Calculated properties

With r2SCAN+rVV10, we obtain for the reaction Mo(CO)6 → MoC6O6* (in which its C bonds to the surface's O) on bare a-HfO2 (1.19 nm² periodic slab model) (remark: this method missed its lab check on barriers; one patch of a glass that a learned potential made) an activation barrier relative to the adsorbed state of 0.47 eV and a ΔE‡ relative to the separated reactants of -0.71 eV.